DFT results

Calculations on NiPd2Ta (I4/mmm, No. 139) with DFT-r2SCAN yield a ρ of 13.23 g/cc, a ΔE vs. competing phases of 42 meV atom⁻¹, an E_coh of 5.60 eV per atom and a density of states at the Fermi level of 0.37 per eV per atom.